DFT results

formula, space group, method, unit-cell edge length a [angstrom], unit-cell parameter b [angstrom], c-axis lattice parameter [angstrom], α [degrees], lattice parameter β [degrees], lattice angle γ [degrees]
ZnMoO4, P-1, revPBE, 7.132, 8.614, 10.178, 99.82, 105.73, 102.40